First-principles data

Within HSE06, N_O-H complex near the a-HfO2/a-In2O3 interface (distance from interface 1 into the amorphous In2O3: 0.6 Å) (remark: one site in one model; a metastable level; the glass itself may hold the carrier; the passivant doesn't stay bonded at the defect; includes a wider rearrangement of the stack; this method missed its lab check) is found to have an E(+3/+2) − EV, with EV of amorphous In2O3 of 1.85 eV.